Simulation summary

Formula & Symmetry & Theory & Result \\
\hline
Be3Nb2N4(0001) & P63/mmc & DFT (r2SCAN) & IP 3.37 eV \\
AgCuMgSiTe3Se & Pc & r²SCAN+rVV10 & formation enthalpy -0.38 eV per atom \\